DFT results

* In in place of one Mo atom 2.3 Å below the Mo/Si-terminated tetragonal MoSi2(110) surface: r2SCAN+rVV10 on rescaled rev-vdW-DF2 geometries (remark: the same calculation in rev-vdW-DF2 missed its lab check on pure metals) substitution energy (In taken from gaseous InH3 minus 3/2 H2, Mo returned to solid Mo) 2.70 eV, segregation energy (from the like site 4.6 Å deep, negative if this site is favored) -0.66 eV